DFT results

Li3Bi (P63/mmc) by hybrid DFT (HSE06) => volume 21 Å³/atom
Ni2TiP2 (#164) by mBEEF => volume 13 Å³/atom
LaYSn2 (Amm2) by DFT (r2SCAN) => volume 30 Å³/atom
GaAlTe3 (#36) by r²SCAN+rVV10 => volume 29 Å³/atom